Crystal	Symmetry	Theory	Remark	ω_max(Γ) [cm^-1]
tetragonal BaSrPbSnO₆	I4̄	SevenNet-l3i5 (machine-learned potential)	without LO-TO splitting	620